Computed values

When ilmenite-type magnesium metagermanate (space group R-3) is calculated with DFT-PBEsol, the mean electron effective mass is 0.33 electron masses.